Computed values

Q: What does DFT (r2SCAN) give for TiAl3 in P4/mmm (remark: without LO-TO splitting)?
A: The top zone-centre optical mode is 299 1/cm.

Task: estimate the MACE-MPA-0+D3(BJ) (machine-learned potential) result for a 2D sheet of boron arsenide (BAs) (remark: without LO-TO splitting).
Answer: top zone-centre optical mode 537 1/cm